First-principles data

Rh5Pt (Amm2) | r2SCAN | spontaneous magnetization: 0.25 T | P(EF): 18 %
ScTi2Rh3 (No. 123) | r2SCAN | formation energy per atom: -0.88 eV per atom
RbPbBr2Cl (No. 140) | r2SCAN+rVV10 | average Bader volume of Rb: 32.4 Å³ | average Bader volume of Pb: 24.1 Å³ | average Bader volume of Br: 42.5 Å³ | average Bader volume of Cl: 39.1 Å³
K2Tl3Cl5 (No. 12) | r2SCAN+SOC | valence-band spin splitting: 0.00 meV | spin-splitting coefficient αVB: 0.00 eV Å | spin splitting of the conduction band: 0.00 meV | SOC-induced spin-splitting parameter α (conduction band): 0.00 eV Å